Simulation summary

## a 6-atom Re cluster on monolayer MoS2, unreacted with the surface
r2SCAN+rVV10 results
remark: this method missed its lab check
energy of the heaped or upright form less the flat-lying form: -2.88 eV

## In_6 on Mo(110)-(2×1)-O (0.5 ML, threefold hollow sites), no reaction with the surface
r2SCAN+rVV10 results
remark: this method missed its lab check; a larger cell may hold a lower, longer shape
energy of the heaped or upright form less the flat-lying form: 0.61 eV

## 2-atom Mn cluster on TiN(111) terminated by a complete O layer at the positions of the next N layer, no reaction with the surface
GGA-PBEsol results
remark: the same calculation in r2SCAN+rVV10 missed its lab check; an idealized termination
energy of the heaped or upright form less the flat-lying form: 1.08 eV

## supported 3-atom Mg cluster on hydroxylated m-HfO2(-111) bearing 2.3 terminal and 2.3 bridging OH groups per square nanometre, no reaction with the surface
rev-vdW-DF2 results
remark: the same calculation in r2SCAN+rVV10 missed its lab check
energy of the heaped or upright form less the flat-lying form: 0.58 eV